Simulation summary

NbCo<sub>2</sub>Ga–β-Ga<sub>2</sub>O<sub>3</sub>(100) interface | r2SCAN with HSE06 band edges (remark: this method failed its lab check) | electron barrier: 0.83 eV | hole barrier: 3.35 eV
RuO<sub>2</sub>–BeTe(110) interface | r2SCAN with HSE06 band edges (remark: this method failed a lab check: a barrier's change between two contacts on one III–V crystal; this method failed a lab check: a barrier's change between two nitrides or other such compounds on Si or Ge) | electron barrier: 2.16 eV | hole barrier: 0.25 eV
YIr on AlGaN2(0001) | r2SCAN with HSE06 band edges (remark: this method failed its lab check) | electron barrier: 0.97 eV | hole barrier: 3.21 eV
VN–GaN(000-1) interface | r2SCAN with HSE06 band edges (remark: this method failed its lab check) | electron barrier: 0.85 eV | hole barrier: 2.31 eV
amorphous Al<sub>0.9</sub>In<sub>0.1</sub>O<sub>1.29</sub>N<sub>0.14</sub>/GaN | r2SCAN with hybrid band edges (remark: a learned potential made the glass; this method failed a lab check: barrier for electrons) | electron barrier: 1.484 eV
Ir(001) on top of In<sub>2</sub>O<sub>3</sub>(110) (bixbyite structure) | r2SCAN+rVV10 with HSE06 band edges | electron barrier: -0.09 eV
GdSi2 on Ge(110) | r2SCAN with HSE06 band edges (remark: 4f levels left out) | electron barrier: 0.44 eV | hole barrier: 0.21 eV
VSi<sub>2</sub>–BeTe(001) interface | r2SCAN with HSE06 band edges (remark: this method failed a lab check: a barrier's change between two contacts on one III–V crystal; this method failed a lab check: a barrier's change between two nitrides or other such compounds on Si or Ge) | electron barrier: 1.65 eV | hole barrier: 0.76 eV
monolayer WS2 on Hf(0001) | r2SCAN+rVV10 with HSE06 band edges (remark: this method failed a lab check: a barrier's change between two contacts, against spectra) | electron barrier: 0.838 eV | hole barrier: 1.229 eV
TiSi–Si(111) interface, with interfacial B | r2SCAN with HSE06 band edges (remark: this method failed its lab check) | electron barrier: 0.58 eV | hole barrier: 0.54 eV
P63/mmc Sr(0001) on P21/m HfSe3(001) | r2SCAN+rVV10 with HSE06 band edges (remark: this method failed a lab check: a barrier's change between two metals on one substrate) | electron barrier: 0.10 eV | hole barrier: 0.72 eV
NiSb on ZnO(10-10) | r2SCAN with HSE06 band edges (remark: this method failed its lab check) | electron barrier: 0.06 eV | hole barrier: 2.44 eV
ZrSi on Ga2AsSb(110) | r2SCAN with HSE06 band edges (remark: this method failed a lab check: a barrier's change between two contacts on one III–V crystal; this method failed a lab check: a barrier's change between two nitrides or other such compounds on Si or Ge) | electron barrier: 0.10 eV | hole barrier: 0.31 eV
Cu(111) on top of Y<sub>2</sub>SiO<sub>5</sub>(001) (X2 oxyorthosilicate structure) | r2SCAN+rVV10 with HSE06 band edges | electron barrier: 3.44 eV
RhBi<sub>2</sub>–O-terminated diamond(100) interface | r2SCAN with HSE06 band edges (remark: this method failed its lab check) | electron barrier: 2.99 eV | hole barrier: 2.31 eV
YGa<sub>6</sub>–Si(100) interface | r2SCAN with HSE06 band edges (remark: this method failed its lab check) | electron barrier: 0.18 eV | hole barrier: 0.94 eV